First-principles data

hexagonal SrIn2P2(0001) covered by rhombohedral Fe2O3(0001) by r2SCAN+rVV10 => work of separation 1.52 J/m², shortest distance across 2.14 Å, interface dipole -1.73 eV
cubic Cu(100)/cubic KZnF3(100) interface by r2SCAN+rVV10 with HSE06 band edges (remark: this method failed a lab check: a barrier's change between two metals on one substrate) => electron barrier 2.31 eV, hole barrier 4.06 eV
Pnma IrGe(001) on P-3m1 Nd2O3(01-11) by r2SCAN+rVV10 (remark: this method failed a lab check: work of separation) => work of separation 1.18 J/m²
cubic BP(110) on an orthorhombic LaScO3(001) substrate, coincidence cell 2 by r2SCAN+rVV10 with HSE06 band edges => valence offset (film less substrate) 3.85 eV, conduction offset (film less substrate) -0.0362 eV
trigonal IrGe4(0001) covered by cubic Pt(111) by r2SCAN+rVV10 => work of separation 3.31 J/m², shortest distance across 2.35 Å
Sb1 Sc1 Ti1 [P4/nmm, No. 129] by DFT (r2SCAN) => bulk modulus 95 GPa
hexagonal MgTe(11-20) on a tetragonal Si3Ge(110) [diamond structure (100)] substrate by r2SCAN+rVV10 with HSE06 band edges => valence offset (film less substrate) -0.791 eV, conduction offset (film less substrate) 1.50 eV
cubic Cu(111) covered by orthorhombic Hf3AlN(001) by r2SCAN+rVV10 => work of separation 3.32 J/m², shortest distance across 2.36 Å, contact potential -0.926 eV
rhombohedral GaF3(01-12) covered by monoclinic ZrSe3(001) by r2SCAN+rVV10 => work of separation 0.207 J/m², shortest distance across 2.88 Å, interface dipole -0.448 eV
KSb0.75Ta0.25O3/KSb0.5Ta0.5O3, (001) orientation, at the in-plane lattice constant of KTa0.75Sb0.25O3 by a dielectric-dependent hybrid + SOC (remark: this method failed a lab check: barrier for electrons) => electron barrier from the first layer into the second 1.90 eV
R-3m AgInO2(01-12) on P42/mnm TiO2(100) by r2SCAN+rVV10 with HSE06 band edges => valence offset (film less substrate) 1.10 eV, conduction offset (film less substrate) -0.655 eV
Al1 P1 Si1 [R3m, No. 160] by DFT (r2SCAN) => formation energy -0.44 eV per atom
Bi2Se3/ZrNCl bilayer by r2SCAN+rVV10 with HSE06 band edges => electron barrier from the lower sheet into the upper -0.896 eV
cubic Rb2TeCl6(100) on a monoclinic TaON(100) substrate by r2SCAN+rVV10 with HSE06 band edges => valence offset (film less substrate) -0.192 eV, conduction offset (film less substrate) -0.195 eV
cubic PbS(110) covered by orthorhombic LaLuO3(001) by r2SCAN+rVV10 => work of separation 1.16 J/m², shortest distance across 2.29 Å, interface dipole -0.564 eV
cubic Ni(100)/tetragonal AlGaAs2(001) [zincblende (100)] interface by r2SCAN+rVV10 with HSE06 band edges (remark: this method failed a lab check: a barrier's change between two metals on one substrate) => electron barrier 1.12 eV, hole barrier 0.630 eV
WTeSe/MgAl2Se4 bilayer by r2SCAN+rVV10 with HSE06 band edges => electron barrier from the lower sheet into the upper -0.618 eV
P6322 BaAl2O4(0001) on F-43m InSb(110), fit 2 by r2SCAN+rVV10 => work of separation 0.559 J/m², shortest distance across 2.29 Å, interface dipole -0.523 eV
Cu1 Rh2 Y3 [P-3m1, No. 164] by DFT (r2SCAN) => bulk modulus 101 GPa
Cr in contact with InAlP2(110) by r2SCAN with HSE06 band edges (remark: this method failed a lab check: a barrier's change between two contacts on one III–V crystal; this method failed a lab check: a barrier's change between two nitrides or other such compounds on Si or Ge) => electron barrier 0.785 eV, hole barrier 1.45 eV
Fd-3m Si(110) on Pm-3m K3AuO(110) by r2SCAN+rVV10 => work of separation 0.815 J/m², shortest distance across 2.38 Å, interface dipole 3.54 eV
monoclinic HfZrO4(001) [ferroelectric hafnia (100)] covered by cubic Ni(100) by r2SCAN+rVV10 (remark: this method failed a lab check: work of separation) => work of separation 2.01 J/m²
orthorhombic Ag3PSe4(110) on an orthorhombic MgGeN2(100) substrate by r2SCAN+rVV10 with HSE06 band edges => valence offset (film less substrate) 1.34 eV, conduction offset (film less substrate) -1.50 eV
R-3m MgB9N(0001) on P63/mmc MoSe2(0001) by r2SCAN+rVV10 => work of separation 0.581 J/m², shortest distance across 2.22 Å, interface dipole -0.158 eV